Calculated properties

Ag₃AuO₂ (R-3m) by a fit to the RPA's screening (on r2SCAN's bands) => range-separation parameter 1.33 Å⁻¹
Ruddlesden–Popper Ba₃Zr₂O₇ by a fit to the RPA's screening (on r2SCAN's bands) => range-separation parameter 1.39 Å⁻¹